Compound & Space group & System & Method & Remark & Result \\
\hline
CuZrF6 & I4/m & - & HSE06 & - & maximum local spin moment 0.866 Bohr magnetons \\
SrVF6 & R-3m & - & v2-sregTM & - & maximum local spin moment 0.929 Bohr magnetons \\
VBr$_{3}$ & C2/m, No. 12 & magnetic moments reversed on every other (001) plane & HSE06+D3(BJ) & - & maximum local spin moment 1.908 Bohr magnetons; energy relative to the ferromagnetically initialized configuration -0.15 meV per V atom \\
MnNiGe & P6$_{3}$/mmc, No. 194 & spiral order, spins rotating in 90° steps & HSE06 & - & maximum local spin moment 3.862 Bohr magnetons \\
CaGdPTe & R3m, No. 160 & - & HSE06+SOC & - & maximum local spin moment 6.841 Bohr magnetons; largest single-atom μ$_{orb}$ (magnitude) 0.008 Bohr magnetons \\
MgMnF$_{6}$ & Fm$\bar{3}$m, No. 225 & spiral order, spins rotating in 90° steps & r²SCAN & - & maximum local spin moment 2.401 Bohr magnetons; ΔE vs. the calculation with initially parallel spins -1.676 meV per Mn atom \\
Ba$_{2}$GaFe$_{3}$O$_{8}$ & P3, No. 143 & - & LDA+U & not the ground state & maximum local spin moment 4.142 Bohr magnetons \\
HfFe$_{2}$O & Cmmm, No. 65 & parallel (FM) spin order & r²SCAN & - & maximum local spin moment 2.955 Bohr magnetons \\
NiOF3 & C2/m & - & HISS & - & maximum local spin moment 2.179 Bohr magnetons \\
Sr$_{2}$CrF$_{6}$ & Cmce, No. 64 & - & PBEsol & - & maximum local spin moment 3.404 Bohr magnetons \\
MnPb$_{3}$O$_{8}$ & R$\bar{3}$m, No. 166 & - & HSE06 & - & maximum local spin moment 3.156 Bohr magnetons \\
BaFeRhO$_{6}$ & P312, No. 149 & P = 1.5 GPa & r2SCAN-L & doubtful & maximum local spin moment 2.040 Bohr magnetons \\
CsReF$_{6}$ & R$\bar{3}$, No. 148 & - & PBEsol+SOC & - & maximum local spin moment 1.428 Bohr magnetons; largest single-atom μ$_{orb}$ (magnitude) 0.690 Bohr magnetons \\
Li3CeSb2 & P-3m1 & +3.6% shear strain between [11-20] and [1-100] & HSE06 & - & maximum local spin moment 0.988 Bohr magnetons \\
U$_{2}$RuGa$_{8}$ & P4/mmm, No. 123 & uniaxial [001] strain of +0.8% & mBEEF & not the ground state; doubtful & maximum local spin moment 2.056 Bohr magnetons \\
BaIrAlO$_{6}$ & P$\bar{3}$1m, No. 162 & - & r²SCAN & - & maximum local spin moment 0.161 Bohr magnetons \\
NaMoIn2F6 & Fm-3m & - & LDA & - & maximum local spin moment 1.635 Bohr magnetons \\
GdSH & P4/nmm & - & r²SCAN & - & maximum local spin moment 6.769 Bohr magnetons \\
MnZn$_{3}$Te$_{2}$Se$_{2}$ & Cmm2, No. 35 & - & PBEsol+SOC & not the ground state & maximum local spin moment 3.988 Bohr magnetons; largest single-atom μ$_{orb}$ (magnitude) 0.035 Bohr magnetons \\
Cd4Mn6TeS3Se6 & Pm & spins ferromagnetic & HLE17 & - & maximum local spin moment 4.552 Bohr magnetons \\
CrHfF$_{6}$ & I4/mmm, No. 139 & P = 9 GPa & r²SCAN & - & maximum local spin moment 3.049 Bohr magnetons \\
MgVI$_{4}$ & P2/m, No. 10 & - & LDA & - & maximum local spin moment 2.492 Bohr magnetons \\
Y2MnZrS6 & R3 & -0.8% biaxial strain in the (10-10) plane & r²SCAN & - & maximum local spin moment 4.400 Bohr magnetons; strain energy E$_{s}$ 0.954 meV per atom; average in-plane normal stress (+ tensile, − compressive) -0.793 GPa \\
Rb2CsRuF6 & Fm-3m & - & HSE03 & - & maximum local spin moment 0.872 Bohr magnetons \\